Computed values

TASK gives La2Te2S in No. 166 ((0001) in-plane biaxial strain of -1.5%) a conduction-band effective mass of 0.62 mₑ.
GGA-PBEsol predicts that InLaS2 in No. 166 has a conduction-band effective mass of 1.18 mₑ.